hybrid DFT (HSE06) run on monoclinic ZrO2 [P21/c], Ca on Zr's site next to interstitial H, charge 0, spin 1/2, about C1 symmetry, nucleus: Zr with 7 O at 2.09 to 2.17 Å, 2.09 Å from the atom with the most spin (remark: this charge is never the stable one) finished: quadrupolar coupling constant of ⁹¹Zr = -37.4 MHz, EFG asymmetry parameter η = 0.26, site spin magnetisation (Voronoi-cell integration) = -0.021 electrons, atomic s spin population ρ_s (PAW sphere) = -0.003 electrons, atomic p spin population ρ_p (PAW sphere) = -0.001 electrons, atomic d spin population ρ_d (PAW sphere) = -0.016 electrons